Simulation summary

At the r2SCAN meta-GGA level, InGaAl8As8Sb2 [C2] shows an average distance from Ga to its 4 nearest neighbors of 2.538 Å and an average distance from In to its 4 nearest neighbors of 2.680 Å.

At the r2SCAN meta-GGA level, Ga3PAs2 [Pm, No. 6] shows an average distance from Ga to its 4 nearest neighbors of 2.422 Å.

At the DFT (PBEsol) level, ordered CaAl3.5Ga0.5 [C222, No. 21] shows an average distance from Ga to its 4 nearest neighbors of 2.622 Å.

At the r2SCAN meta-GGA level, InGa3Al4N6P2 [Cm] shows an average distance from Ga to its 4 nearest neighbors of 2.088 Å and an average distance from In to its 4 nearest neighbors of 2.210 Å.

According to HSE06 hybrid DFT, Ga3AlHg2Se4Te4 [C2, No. 5] has an average distance from Ga to its 4 nearest neighbors of 2.532 Å and an average distance from Al to its 4 nearest neighbors of 2.518 Å.

At the r2SCAN meta-GGA level, Al2GaIn3N4P2 [C2, No. 5] shows an average distance from Ga to its 4 nearest neighbors of 2.157 Å and an average distance from In to its 4 nearest neighbors of 2.233 Å.

At the DFT (PBEsol) level, Ga3AlHg2Se4 [Cm, No. 8] shows an average distance from Ga to its 4 nearest neighbors of 2.461 Å and an average distance from Al to its 4 nearest neighbors of 2.445 Å.

At the r2SCAN meta-GGA level, InGa3P2Sb2 [C2] shows an average distance from Ga to its 4 nearest neighbors of 2.519 Å.

At the r2SCAN meta-GGA level, GaZn6Ag3B2O12 [I222, No. 23] shows an average distance from Ga to its 4 nearest neighbors of 1.844 Å.

At the HSE06+D3 level, In3GaTe10 [Cm] shows an average distance from Ga to its 4 nearest neighbors of 2.671 Å and an average distance from In to its 4 nearest neighbors of 2.813 Å.

At the r2SCAN+rVV10 level, ordered Al1.5Ga0.5Te5 [Cm, No. 8] shows an average distance from Ga to its 4 nearest neighbors of 2.660 Å and an average distance from Al to its 4 nearest neighbors of 2.656 Å.

According to HSE06 hybrid DFT, GaAl3Ag4S8 [C2, No. 5] has an average distance from Ga to its 4 nearest neighbors of 2.286 Å and an average distance from Al to its 4 nearest neighbors of 2.260 Å.

According to r2SCAN meta-GGA, In2Al2GaP4As [Imm2] has an average distance from Ga to its 4 nearest neighbors of 2.406 Å.

At the r2SCAN meta-GGA level, Ga3Pt2La2Ge3 [C2, No. 5] shows an average distance from Ga to its 4 nearest neighbors of 2.605 Å and an average distance from Ge to its 4 nearest neighbors of 2.585 Å.

At the r2SCAN meta-GGA level, Ba2Ag2Al2GaSn3 [C2] shows an average distance from Ga to its 4 nearest neighbors of 2.734 Å and an average distance from Sn to its 4 nearest neighbors of 2.876 Å.

According to HSE06+D3, InGa2Se3 [C2/m] has an average distance from Ga to its 4 nearest neighbors of 2.489 Å.

At the r2SCAN meta-GGA level, GaInAl2N4 [Cm, No. 8] shows an average distance from Ga to its 4 nearest neighbors of 1.942 Å and an average distance from In to its 4 nearest neighbors of 2.113 Å.

At the HSE06+D3 level, Al4GaInSe6 [Cm, No. 8] shows an average distance from Ga to its 4 nearest neighbors of 2.495 Å and an average distance from In to its 4 nearest neighbors of 2.642 Å.

At the r2SCAN meta-GGA level, Al3Ga5P2Sb6 [Pm] shows an average distance from Ga to its 4 nearest neighbors of 2.586 Å and an average distance from Al to its 4 nearest neighbors of 2.609 Å.

According to r2SCAN meta-GGA, Ga2Sr3As4 [C2/m, No. 12] has an average distance from Ga to its 4 nearest neighbors of 2.551 Å.